MoOBr2 in C2/m, +3.6% biaxial strain in the (100) plane by DFT-HSE06 → calculated energy gap 0.00 eV
Zr7Cr6 in R-3m, no. 166 by vdW-DF2 → calculated energy gap 0.00 eV
Li2MgGeS4 in I-4 by DFT-r2SCAN → mean atomic volume 20.8 A^3/atom
C6H8Al2O4 in P-1, no. 2, under 4.5 GPa by HSE06+D3(BJ) → mean atomic volume 8.2 A^3/atom
AuAg3 in Pmm2, no. 25 by PET-OMAD-S (machine-learned potential) → polycrystalline shear modulus in the Voigt-Reuss-Hill approximation 38.04 GPa, Young's modulus (Voigt–Reuss–Hill average) 103.8 GPa, νH 0.364, isotropic aggregate VP 3.707 km s⁻¹, polycrystalline shear wave velocity 1.714 km s⁻¹, Debye temperature (elastic) 224.9 K
γ-TiAl in P4/mmm by DFT-PBEsol → mean atomic volume 15.8 A^3/atom
La2Fe2Ag in Cmmm by MACE-MPA-0 (machine-learned potential) → polycrystalline shear modulus in the Voigt-Reuss-Hill approximation 19.40 GPa, Young's modulus (Voigt–Reuss–Hill average) 51.10 GPa, νH 0.317, isotropic aggregate VP 3.164 km s⁻¹, polycrystalline shear wave velocity 1.637 km s⁻¹, Debye temperature (elastic) 192.3 K
TiPtSe4 in P2/m, no. 10 by r²SCAN+D3(BJ) (remark: doubtful: the gap is so narrow that the bands may be crossed or inverted) → calculated energy gap 0.10 eV
Ca2Ir4InGe3 in P-4m2, no. 115, ε_[001] = -1.2%, uniaxial by DFT-r2SCAN → calculated energy gap 0.00 eV
SrLaAgS2Se in Cmcm, no. 63 by DFT-r2SCAN → orientationally averaged effective hole mass (harmonic average) 0.757 m_e
Ba2CoZnO2S2 in P3m1, no. 156, (0001)-plane biaxial strain: +3.6% by PBEsol+SOC → net magnetization 0.37 Bohr magnetons per atom
BaBe2MgB2O6F2 in P-3, no. 147 by DD-r²SCANH → calculated Eg^dir 10.24 eV
TiCoSi in Pnma, at 4 GPa by DFT-PBEsol → density of states N(E) averaged over approximately EF ± 0.4 eV 0.755 states/eV per atom
Ni2BiCuIn8 in P422, no. 89 by PET-OMat-S (machine-learned potential) → formation energy 0.01 eV/atom
BeSe2 in C2/m, at 2 GPa by PET-MAD-S 1.6 (machine-learned potential) (remark: doubtful) → relative enthalpy ΔH vs. the Pnnm polymorph 66.34 meV/atom
Cs3K2AgSb2 in R-3m, no. 166, (10-10)-plane biaxial strain: -2.4% by DFT-PBEsol → elastic strain energy 5.409 meV/atom, average in-plane stress (tensile positive) -0.920 GPa